At the PBE level, Ta2Co [I4/mcm, tetragonal] (+2% biaxial strain in the (001) plane) shows a strain along the (001) plane normal of -1.593 %.
At the rev-vdW-DF2 level, Fe2SSe [P4/nmm, tetragonal] (-3% biaxial strain in the (001) plane) (remark: doubtful) shows a strain along the (001) plane normal of 2.893 %.
According to rev-vdW-DF2, CuSnO2 [P4mm, tetragonal] (+1% biaxial strain in the (001) plane) has a strain along the (001) plane normal of -2.501 %.
At the PBEsol level, MnZn3 [P4/mmm, tetragonal] (+1.6% biaxial strain in the (001) plane) shows a strain along the (001) plane normal of -1.752 %.
At the PBE level, tetragonal CuMnAs [P4/nmm, tetragonal] (+1.5% biaxial strain in the (001) plane) shows a strain along the (001) plane normal of -1.047 %.
At the r²SCAN level, Hf4TiN5 [I4/mmm, tetragonal] (-0.5% biaxial strain in the (001) plane) shows a strain along the (001) plane normal of 0.253 %.
At the PBE level, white tin (Sn) (+2% biaxial strain in the (001) plane) shows a strain along the (001) plane normal of -1.373 %.
At the PBE level, TaNbSe8 [P422, tetragonal] (-1.5% biaxial strain in the (001) plane) shows a strain along the (001) plane normal of 0.348 %.
At the PBE level, CaCu2O2 [I41/amd, tetragonal] (-1% biaxial strain in the (001) plane) (remark: doubtful) shows a strain along the (001) plane normal of 0.681 %.
According to PBEsol, ZrHfO4 [I-4m2, tetragonal] (+1.5% biaxial strain in the (001) plane) has a strain along the (001) plane normal of -1.843 %.
At the PBEsol level, SnSiGe2 [I-42d, tetragonal] (-1.5% biaxial strain in the (001) plane) shows a strain along the (001) plane normal of 1.260 %.
According to LDA, La2AuCoSb4 [P-4m2, tetragonal] (+0.75% biaxial strain in the (001) plane) has a strain along the (001) plane normal of -0.981 %.